Computed values

When GeAsP in C2 is calculated with r2SCAN+rVV10 shifted to the HSE06 gap, the calculated absorption edge offset above E_g is 0.26 eV, the photon energy hν at the 10 per micron onset of direct absorption is 2.56 eV, the direct absorption coefficient at 589 nm is 0.00 per μm and the ideal solar cell efficiency for a 0.5 μm thick absorber with direct absorption only is 12.6 %.
When BiCuOS in P4/nmm is calculated with r2SCAN shifted to the HSE06 gap, the calculated absorption edge offset above E_g is 0.17 eV, the photon energy hν at the 10 per micron onset of direct absorption is 2.53 eV, the direct absorption coefficient at 589 nm is 3.5 per μm and the ideal solar cell efficiency for a 0.5 μm thick absorber with direct absorption only is 26.0 %.
When rubidium scandium uranium sulfide (Rb3Sc3US8) in R-3m is calculated with r2SCAN+rVV10 shifted to the HSE06 gap, the calculated absorption edge offset above E_g is 0.02 eV, the photon energy hν at the 10 per micron onset of direct absorption is 4.27 eV, the direct absorption coefficient at 589 nm is 0.00 per μm and the ideal solar cell efficiency for a 0.5 μm thick absorber with direct absorption only is 13.0 %.
When sodium lead telluride (Na2Pb3Te4) in C2/m is calculated with r2SCAN shifted to the HSE06 gap with spin–orbit coupling, the calculated absorption edge offset above E_g is 0.03 eV, the photon energy hν at the 10 per micron onset of direct absorption is 1.63 eV, the direct absorption coefficient at 589 nm is 31 per μm and the ideal solar cell efficiency for a 0.5 μm thick absorber with direct absorption only is 31.3 %.
When Rb2MnGeTe4 in I-42m is calculated with r2SCAN+rVV10 shifted to the HSE06 gap, the calculated absorption edge offset above E_g is 0.46 eV, the photon energy hν at the 10 per micron onset of direct absorption is 2.20 eV, the direct absorption coefficient at 589 nm is 4.6 per μm and the ideal solar cell efficiency for a 0.5 μm thick absorber with direct absorption only is 19.7 %.
When lithium protactinium nitride (LiPaN2) in I41/amd is calculated with r2SCAN shifted to the HSE06 gap with spin–orbit coupling, the calculated absorption edge offset above E_g is 0.19 eV, the photon energy hν at the 10 per micron onset of direct absorption is 3.32 eV, the direct absorption coefficient at 589 nm is 0.00 per μm and the ideal solar cell efficiency for a 0.5 μm thick absorber with direct absorption only is 10.0 %.
When Cu2CdGeSe2S2 in C2 is calculated with r2SCAN shifted to the HSE06 gap, the calculated absorption edge offset above E_g is 0.04 eV, the photon energy hν at the 10 per micron onset of direct absorption is 2.20 eV, the direct absorption coefficient at 589 nm is 8.7 per μm and the ideal solar cell efficiency for a 0.5 μm thick absorber with direct absorption only is 31.8 %.
When silver scandium plutonium sulfide (AgScPuS4) in Imma is calculated with r2SCAN shifted to the HSE06 gap, the calculated absorption edge offset above E_g is 0.26 eV, the photon energy hν at the 10 per micron onset of direct absorption is 2.19 eV, the direct absorption coefficient at 589 nm is 7.9 per μm and the ideal solar cell efficiency for a 0.5 μm thick absorber with direct absorption only is 24.1 %.
When lithium promethium thulium selenide (Li3Pm2TmSe6) in C2/m is calculated with r2SCAN shifted to the HSE06 gap (remark: 4f levels left out), the calculated absorption edge offset above E_g is 1.06 eV, the photon energy hν at the 10 per micron onset of direct absorption is 3.39 eV, the direct absorption coefficient at 589 nm is 0.00 per μm and the ideal solar cell efficiency for a 0.5 μm thick absorber with direct absorption only is 1.8 %.
We ran r2SCAN shifted to the HSE06 gap on Cu3PSe3S in Cm and found that its calculated absorption edge offset above E_g is 0.19 eV, its photon energy hν at the 10 per micron onset of direct absorption is 1.80 eV, its direct absorption coefficient at 589 nm is 28 per μm and its ideal solar cell efficiency for a 0.5 μm thick absorber with direct absorption only is 27.0 %.
We ran r2SCAN shifted to the HSE06 gap on zinc palladium oxide (ZnPd3O6) in Cmmm and found that its calculated absorption edge offset above E_g is 0.22 eV, its photon energy hν at the 10 per micron onset of direct absorption is 1.90 eV, its direct absorption coefficient at 589 nm is 8.6 per μm and its ideal solar cell efficiency for a 0.5 μm thick absorber with direct absorption only is 27.8 %.
When bismuth copper oxide (BiCuO2) in Immm is calculated with r2SCAN shifted to the HSE06 gap, the calculated absorption edge offset above E_g is 0.41 eV, the photon energy hν at the 10 per micron onset of direct absorption is 3.04 eV, the direct absorption coefficient at 589 nm is 1.2 per μm and the ideal solar cell efficiency for a 0.5 μm thick absorber with direct absorption only is 19.8 %.